Computed values

Calculations on a (110) slab of NTaTi (P4/nmm) with r2SCAN+rVV10 yield a WF of 3.7 eV. With r2SCAN meta-GGA, we obtain for the (100) surface of Cu3(AsO4)2 (P-1) a γ_surf of 0.6 J/m2.